Computed values

- CuAuCo2 in P4/mmm, tetragonal: r2SCAN+SOC mean density of states in a window of roughly ±0.2 eV centred on E_F 0.519 states/eV per atom, largest local spin magnetic moment μ_spin 2.001 μ_B, maximum absolute local orbital moment 0.068 μ_B
- TaPt2SSe5 in P3m1: OFR2 mean density of states in a window of roughly ±0.2 eV centred on E_F 0.256 states/eV per atom
- Au2GaSb in R3m: DFT (PBEsol) mean density of states in a window of roughly ±0.2 eV centred on E_F 0.358 states/eV per atom, avg. Fermi velocity v_F 10.20 10⁵ m/s, intraband plasma frequency ω_p (isotropic average) 7.197 eV, basal-plane Drude plasma energy ħω_p 7.331 eV, bare c-axis plasma frequency ω_p,c 6.922 eV, ρ × λ (directional average) 10.43 10⁻¹⁶ Ω m²
- B19 PtTi, -2% (001) biaxial strain: DFT (PBEsol) mean density of states in a window of roughly ±0.2 eV centred on E_F 0.928 states/eV per atom, avg. Fermi velocity v_F 3.624 10⁵ m/s, strain energy 16.29 meV/atom, average of the two in-plane principal stresses (tension taken as positive) -9.019 GPa
- Ni2Au2AsP in P4mm, tetragonal: AM05 mean density of states in a window of roughly ±0.2 eV centred on E_F 0.596 states/eV per atom
- tin telluride in Pnma, orthorhombic, external pressure of 2 GPa: rev-vdW-DF2 mean density of states in a window of roughly ±0.2 eV centred on E_F 0.060 states/eV per atom
- GaRuAl in Cmcm, orthorhombic, at the lattice parameters of MgRuGa: r2SCAN+SOC (remark: doubtful: the average over energy may be far from the value at the Fermi level itself, and can even change the other way) mean density of states in a window of roughly ±0.2 eV centred on E_F 0.276 states/eV per atom
- Ru2NbTi in Cmcm, orthorhombic: r2SCAN+SOC (remark: doubtful: the average over energy may be far from the value at the Fermi level itself, and can even change the other way) mean density of states in a window of roughly ±0.2 eV centred on E_F 0.993 states/eV per atom
- CV2 in P-3m1, trigonal, under uniaxial strain of +2.4% in the [11-20] direction: DFT (PBEsol) (remark: doubtful: the cells may differ in a second way, such as a distortion that only some of them made, so their differences needn't come from the stated change) mean density of states in a window of roughly ±0.2 eV centred on E_F 0.512 states/eV per atom, avg. Fermi velocity v_F 3.485 10⁵ m/s, uniaxial stress (tension positive) 3.100 GPa
- PdIn2 in I4/mcm, +1.6% biaxial strain in the (100) plane, other dimensions held: MS0 (remark: doubtful) mean density of states in a window of roughly ±0.2 eV centred on E_F 0.365 states/eV per atom
- Pb3Ge7 in R3m, rhombohedral: r2SCAN+rVV10 mean density of states in a window of roughly ±0.2 eV centred on E_F 0.257 states/eV per atom
- RuNiCu in P4mm, on the lattice of CoNiCu: PBEsol+SOC mean density of states in a window of roughly ±0.2 eV centred on E_F 1.086 states/eV per atom
- Al3InSe4 in Pm-3m: DFT-LDA (remark: doubtful) mean density of states in a window of roughly ±0.2 eV centred on E_F 0.497 states/eV per atom
- Rh2Ta in Cmmm, orthorhombic, +1.6% biaxial strain parallel to (001), zero out-of-plane strain: HSEsol+SOC mean density of states in a window of roughly ±0.2 eV centred on E_F 0.306 states/eV per atom, strain energy 14.65 meV/atom, average of the two in-plane principal stresses (tension taken as positive) 9.757 GPa
- Hg3La2Ba in P4/mmm, tetragonal: r2SCAN+D3(BJ) mean density of states in a window of roughly ±0.2 eV centred on E_F 0.931 states/eV per atom
- NiSrGe3 in I4mm, tetragonal: r2SCAN+rVV10 mean density of states in a window of roughly ±0.2 eV centred on E_F 0.319 states/eV per atom